DFT results

When the reaction O-H* + ZnEt2 → O-ZnEt* + C2H6 (first ligand exchange) on amorphous Al2O3 with 7.2×10¹⁴ OH/cm² (A = 1.11 nm² per surface cell) is calculated with r²SCAN+rVV10 (remark: one patch of a glass that a learned potential made), the length of the new Zn-O bond in the product is 1.95 Å.